Calculated properties

When an O atom (neighbours Ga at 1.81 Å (which has 4 O), Zn at 1.92 Å (4 O), In at 2.12 Å (5 O); 3.58 Å from the defect) at an O vacancy holding one H (charge -1; as H on metal; the missing O was bonded to 2 In and 1 Ga; nearest metals Ga at 1.8 Å, In at 2.2 Å, Zn at 2.7 Å, Ga at 3.0 Å and In at 3.2 Å) in low-density amorphous InGaZnO4 (4.75 g/cm³) is calculated with HSE06 on r2SCAN geometries (remark: such values missed their lab check; a learned potential made the glass; it may ionize in a larger cell; metals trap two of the electrons, and in HSE06 such forms are almost never as stable as charge +1), the ¹⁷O quadrupole coupling C_Q (eQV_zz/h) is 4.62 MHz and the electric field gradient asymmetry parameter is 0.45.
We ran r2SCAN+rVV10 on the reaction Cl* + H* → HCl(g) (recombinative desorption) at the two atoms of one dimer (Si-Cl and Si-H) on otherwise clean Si(001)-2×1 with one Sb atom in the nearest top site of the same kind that isn't bonded to the site (2.36 nm² surface cell) (remark: this method missed its lab check on barriers; the saddle may be that of another motion) and found that its forward reaction barrier, Ea,fwd is 2.69 eV, its reverse reaction barrier relative to the adsorbed product state is 0.03 eV and its energetic span δE, max(Ej − Ei) with state j after state i, desorption included is 2.98 eV.
We ran B2GP-PLYP-D3(BJ)//ωB97X-D3(BJ) on gaseous GaMe2Br (name: bromodimethylgallium) (remark: not checked against measurements) and found that its IE_ad is 9.25 eV, its EA (adiabatic) is 0.48 eV and its E(neutral) − E(anion) at the anion's equilibrium geometry is 1.51 eV.
We ran DFT-r2SCAN on wurtzite AlN containing 33.3 at.% yttrium relative to total cations ((0001) film, 0% epitaxial strain, one Al32Y16N48 SQS supercell) (remark: not checked against measurements) and found that its a-axis length is 3.350 angstrom and its c is 5.182 angstrom.